First-principles data

compound	space group	system	functional	remark	result
rhombohedral BaPd₂Ga	R-3m, #166	(11-20) facet, 13.1 Å slab	SOGGA	-	density of states within about 0.2 eV of the Fermi energy 0.559 states/eV per atom
tetragonal CsRbPb₂Br₆	P4/mmm, #123	-	PET-OMAD-S (machine-learned potential)	-	V/N 40.4 Å3/atom
cubic Fe₈Co₄Si₃Ge	P-43m, #215	-	PBEsol	-	density of states within about 0.4 eV of the Fermi energy 0.598 states/eV per atom; spin polarization near the Fermi level 6.74 %; largest atomic spin magnetic moment 2.646 μ_B; energy relative to the composition-weighted average of Fe₂CoGe and Fe₂CoSi in their F-43m forms 1.817 meV atom⁻¹
tetragonal ordered RuGe₀.₂₅Si₀.₇₅	P4/mmm, #123	arsenic substitutional on germanium (AsGe), site fraction 1/4	HSE06	-	substitutional energy 0.84 eV
monoclinic Mg₂AgInSe₄	Cm, #8	(0 1 0) facet, 6.4 Å slab	HISS	-	electron affinity (EA) 3.95 eV
trigonal BaMnP₂S₈	P-3, #147	silicon substitutional on phosphorus (SiP), site fraction 1/6	SOGGA	doubtful: the moment doesn't fit the electron count, so bands are partly filled on this k-mesh	calculated widest DOS gap near the Fermi level E_F 0.469 eV; calculated highest occupied to lowest unoccupied eigenvalue gap 0.000 eV
VO2	I4/m	(110) surface, 14.1 Å film	PBEsol	-	density of states within about 0.2 eV of the Fermi energy 0.365 states/eV per atom; spin polarization near the Fermi level 99.12 %; largest atomic spin magnetic moment 0.917 μ_B
tetragonal Ni₇GaAs₂	I4/mmm, #139	-	r2SCAN	-	cell parameter a 3.639 Å; cell length c 18.60 Å
tetragonal TiHg	P4/mmm, #123	(1 1 0) facet, 12.7 Å slab	PBEsol+DMFT	-	highest long-lived on-site d-electron moment in the paramagnetic (PM) phase 1.203 μ_B; max. d-shell μ_inst 2.028 μ_B; quasiparticle mass enhancement 1.933
orthorhombic LaAlGe₂	Cmcm, #63	-	PBEsol	-	density of states within about 0.2 eV of the Fermi energy 0.408 states/eV per atom
Y2IrAuC	P4/mmm	Ni substituting for Au, 25% Ni	rev-vdW-DF2	-	density of states within about 0.4 eV of the Fermi energy 0.412 states/eV per atom
Ti8Al2CN5	P-3m1	O substituting for N (site 3 of 3), 20% O	LDA	-	density of states within about 0.4 eV of the Fermi energy 0.394 states/eV per atom